Computed values

According to rev-vdW-DF2, BH3 adsorbed on Mo(110) precovered with 2.9 (CH3)3CN per nm² (1.75 nm² cell) (remark: this method missed its lab check on clean surfaces; the clean surface's cell may differ in width) has a change in adsorbate binding energy from the clean surface (positive = weakened, negative = strengthened) of 0.08 eV.
According to ωB97M-V/C-PCM//B3LYP-D4 with no outer waters, the aqueous equilibrium [TaF(OH)4(H2O)] + HF ⇌ [TaF2(OH)3(H2O)] + H2O (remark: not checked against measurements, and ωB97M-V/SMD's mean absolute error on binding constants is 8.1 log units) has a decadic logarithm of K$_{eq}$ at 25 °C of 9.4.
According to RPBE on r2SCAN geometries, a Si interstitial defect (Si$_{\mathrm{i}}$) in cubic TiN [Fm$\bar{3}$m] (remark: not checked against measurements) has an E$_{sol}$(Si) vs. bulk Si of 7.71 eV.
At the r2SCAN+rVV10 level, wurtzite CuI, 180° domain wall, (11$\bar{2}$0) wall plane (armchair-type inversion domain boundary, (0001) biaxial strain -3%) (remark: not checked against measurements) shows a ΔP (across the wall) of 58.5 μC cm⁻².
At the HSE06 on r2SCAN geometries level, a Zn atom (bonded to 4 O; 3.45 Å from the defect) at an O vacancy holding one H (charge -1; as H on metal; the missing O was bonded to 1 In and 3 Zn; nearest metals Zn at 1.6 Å, Zn at 1.8 Å, In at 2.0 Å, Zn at 2.2 Å and Zn at 3.1 Å) in a-InGaZnO (In:Ga:Zn = 5:1:6) (remark: such values missed their lab check; a learned potential made the glass; it may ionize in a larger cell; metals trap two of the electrons, and in HSE06 such forms are almost never as stable as charge +1; the sign means little, as η is near 1) shows a ⁶⁷Zn quadrupole coupling C_Q (eQV_zz/h) of -12.2 MHz.
At the BEEF-vdW on rev-vdW-DF2 geometries level, an ordered monolayer of the silanetriol C6H8O3Si (O-H* + R-Si(OH)3 → O-Si(OH)2R* + H2O, R = phenyl) on α-cristobalite SiO$_{2}$(101) surface with 4.9 single silanol groups per nm² (remark: this kind of calculation missed its lab check; the silanes aren't cross-linked; at one density or more, includes a rearrangement of the surface) shows a more stable of the coverages 2.45 and 4.9 by energy per molecule of 2.45 molecules/nm².
At the r2SCAN on HSE06 geometries level, the H-Ti pair (H$_{\mathrm{i}}$–Ti$_{\mathrm{Si}}$) in β-Si$_{3}$N$_{4}$ (charge 0, spin 1/2, about Cs symmetry, nucleus: N with 2 Si at 1.67 Å and 1 Ti at 1.91 Å, 1.91 Å from the atom with the most spin) shows an e²Qq/h (¹⁴N) of 1.13 MHz and a spin-up minus spin-down electron count in the atom's Voronoi cell of 0.023 electrons.
At the r2SCAN+rVV10 level, a coherent epitaxial V film on Pd(100) (remark: this method missed its lab check on wetting; the slab's magnetism may be an artefact) shows a film growth energy per atom for ML 1 with unstrained bulk metal as the reference (negative sign = wetting) of 0.06 eV, an energy cost per atom of growing monolayer 2 from strain-free bulk metal of -0.11 eV, an energy cost per atom of growing monolayer 3 from strain-free bulk metal of 0.26 eV, a surface energy change Δγ at 1 ML, with the film metal referenced to its bulk of 0.13 J/m², a monolayer binding energy per adatom, relative to atoms in vacuum, for the first ML (> 0 if bound) of 4.85 eV and an energy change per atom on swapping the first monolayer with the substrate's outermost layer of -1.08 eV.
At the PBE0-D3(BJ)/SMD//B3LYP-D4 level, Si–C bond scission by water in the low-k SiOCH cluster model Si(OSiH$_{3}$)(OH)$_{2}$–CH$_{3}$ under aqueous conditions (3 additional explicit water molecules, pure water, associative mechanism) (remark: this method missed its lab check; a lower path may exist) shows an effective activation Gibbs energy at 25 °C (maximum rise above the lowest preceding minimum, reactants included) of 193.4 kJ mol⁻¹ and a common logarithm of the transition-state theory (TST) rate per bond per second in pure water at 25 °C of -21.1.
At the optB88-vdW on rev-vdW-DF2 geometries level, an ordered monolayer of the thiol C12H26S (R-SH → RS* + ½ H2, R = dodecyl) on Ru(0001) (clean surface) (5.29 molecules/nm², 1 per cell) (remark: not checked against measurements; noisy by about 0.05 eV) shows a WF of the uncoated surface of 5.31 eV.
At the rev-vdW-DF2 level, the dissociation of adsorbed SiH$_{2}$Cl$_{2}$ into adsorbed SiHCl$_{2}$ and H on the Si-terminated C54-TiSi$_{2}$(111) surface precovered with 3.7 N(CH$_{3}$)$_{2}$/nm² (periodic surface cell of 1.36 square nanometres) (remark: not checked against measurements; an adsorbed state may be short-lived; it may split as it lands; the layer rearranges into a higher form than its reference, and a lower one may exist) shows a reaction energy relative to isolated adsorbed species, without coadsorbate interactions of -0.47 eV.
At the DFT (LDA) level, a perovskite (SrTiO$_{3}$)_4 cell with 1 O missing and Zn occupying 1 of the Ti positions (most stable configuration found, fully relaxed, monoclinic Cm, pseudocubic a ≤ b ≤ c) (remark: not checked against measurements; omits the quantum motion that keeps real SrTiO3 non-polar; includes local shifts around the defects) shows a mean polar displacement Δ_Ti along a of 0.031 Å, a mean Ti polar displacement ⟨u$_{b}$⟩ of 0.000 Å and a mean polar off-centring of titanium along the c axis of 0.140 Å.
At the DFT (r2SCAN) level, B on Ga's site next to F on N's site in wurtzite GaN [P63mc] (charge +2, Cs symmetry, local vibrational mode: the 8th highest of 9, in a phonon gap) (remark: its lab check passed, but had no case like this) shows a Δω$_{harm}$ (¹¹B→¹⁰B at defect B) of 3.6 1/cm.
According to hybrid DFT (HSE06), oxygen vacancy (V_O) close to the interface between amorphous HfO$_{2}$ and amorphous InGaZn$_{4}$O$_{7}$ (1.0 Å into the a-HfO$_{2}$ from interface 1) (remark: one site in one model; one charge is only metastable; this method missed its lab check) has a (+1/0) charge transition level above the a-InGaZn$_{4}$O$_{7}$ VBM of 2.64 eV.
At the r2SCAN+rVV10 on rev-vdW-DF2 geometries level, an ordered monolayer of the carboxylic acid C12H24O2 (R-COOH → RCOO* + ½ H2, R = undecyl) on Cu(100) (clean surface) (remark: this kind of calculation missed its lab check) shows a grafting density σ with minimum energy per molecule (σ = 3.94, 4.51 or 5.26) of 3.94 molecules/nm².
According to ωB97X-D3(BJ), gaseous MoCl3(OtBu) (name: (tert-butoxo)trichloromolybdenum) has a maximum Hirshfeld spin population on a single Cl atom of 0.13 and a Hirshfeld spin on the OC(CH3)3 fragment of 0.09.
At the r2SCAN with semicore states level, an O atom (bonded to 2 In and 1 Zn at 1.94 to 2.07 Å) in amorphous InGaZnO$_{4}$ with a low mass density of 4.75 g cm⁻³ (melt-quench model no. 5, without defects) (remark: such values missed their lab check; a learned potential made the glass; the sign means little, as η is near 1) shows a nuclear quadrupole coupling constant C_Q of ¹⁷O of 5.58 MHz.
According to DFT (r2SCAN), oxygen vacancy (V_O) close to the interface between amorphous HfO$_{2}$ and amorphous InGa$_{3}$Zn$_{2}$O$_{8}$ (0.7 Å deep in a-InGa$_{3}$Zn$_{2}$O$_{8}$ from interface 2, bonded to 1 Ga, 1 Hf and 1 Zn, for E$_{F}$ at the valence band edge of a-InGa$_{3}$Zn$_{2}$O$_{8}$ and O$_{2}$ molecules as the reservoir) (remark: one site in one model; not converged with the cell's size; a lower structure may be missing; not checked against measurements) has an E^f (q = +2) of 0.21 eV.
According to RPBE + transition-state theory with r2SCAN vibrations, tetragonal Ru$_{2}$Al$_{3}$ [I4/mmm] (off-stoichiometric, +0.2 at.% Ru) (remark: the same calculation in r2SCAN missed its lab check on diffusion in compounds; a lower path may exist; uses lower magnetic states in which it wasn't relaxed) has a local Arrhenius slope −k$_{B}$ ∂ln D/∂(1/T) at 300 °C for net-transport, non-tracer D of Ru along c of 3.12 eV, a base-10 logarithm of the net-transport diffusion coefficient of ruthenium along [001], as distinct from its tracer value, in cm²/s at 100 °C of -43.8, a base-10 logarithm of the net-transport diffusion coefficient of ruthenium along [001], as distinct from its tracer value, in cm²/s at 300 °C of -29.0 and a base-10 logarithm of the net-transport diffusion coefficient of ruthenium along [001], as distinct from its tracer value, in cm²/s at 400 °C of -25.0.
At the r2SCAN+rVV10 level, a surface O atom (bonded to 2 H and Hf; donating 2 H bonds to O; 3.0 Å below the adsorbate-free surface's top heavy atom) beside intact adsorbed hexafluoroacetylacetone (enol) on amorphous HfO$_{2}$ with 6.7 OH groups/nm² (surface coverage 0.84 nm⁻²) (remark: one small patch, and a learned potential made the glass; at best metastable, as a reacted form is lower; a bond of the surface opens) shows a d$_{min}$(O–H) of 0.97 Å, a max. O-H bond distance of 0.98 Å, an O–Hf bond length of 2.35 Å and a minimum d(H···A) for hydrogen bonds donated to O of 1.78 Å.
At the HSE06 on r2SCAN geometries level, a metal with a share of the trapped electrons at interstitial H (charge -1; with two electrons trapped on metals) in a-InGaZnO (In:Ga:Zn = 3:1:1) (remark: such values missed their lab check, which had only other elements; a learned potential made the glass; most sites may ionize in a larger cell; most sites include a lasting rearrangement of the glass; most sites are probably less stable than at charge +1) shows a mean magnitude of the ¹¹⁵In quadrupolar coupling constant C_Q over the 5 sites coordinated by 5 O of 192 MHz.
At the PBE0-D3(BJ) level, the gas-phase reaction [Zn(iBu)2]2 → 2 Zn(iBu)2 (remark: not checked against measurements; the dimer is a loose pair) shows a dissociation enthalpy at 298 K of 20.4 kJ mol⁻¹ and an entropy change of the reaction at 298 K and 1 bar of 174 J/(mol K).
According to r2SCAN with HSE06 band edges, an As substitutional on Al (As$_{\mathrm{Al}}$) in corundum (Al$_{2}$O$_{3}$) (remark: the host's gap may be too narrow) has a transition level ε(+2/0) measured from the VBM of 3.67 eV, a transition level ε(+2/0) measured down from the CBM of 4.44 eV, a transition level ε(0/−1) measured from the VBM of 6.16 eV, a transition level ε(0/−1) measured down from the CBM of 1.95 eV, a transition level ε(−1/−2) measured from the VBM of 6.63 eV and a transition level ε(−1/−2) measured down from the CBM of 1.48 eV.
According to DFT (r2SCAN), the S-F pair (S$_{\mathrm{O}}$–F$_{\mathrm{O}}$) in beta-Ga$_{2}$O$_{3}$ [C2/m] (charge state +1, at the O site coordinated by 3 Ga at 1.84–1.94 Å) (remark: such values missed their lab check) has an O 1s BE shift vs. defect-free bulk in the initial-state approximation (single atom 3.5 Å from the defect centre, higher-valued of 2 environments at this distance) of 0.62 eV, a mean initial-state O 1s binding energy shift of 2 atoms at 3.6 Å from the defect centre, relative to the pristine crystal of 0.44 eV and an O 1s binding energy shift relative to defect-free bulk in the initial-state approximation (single atom 4.1 Å from the defect centre) of 0.39 eV.